DFT results

At the DFT-HSE06 level, Li3NbS2Se2 in Cc, No. 9 shows a ΔHf of -1.2 eV/atom.
At the DFT-PBEsol level, WMo2Co in R-3m shows a ΔHf of 0.4 eV/atom.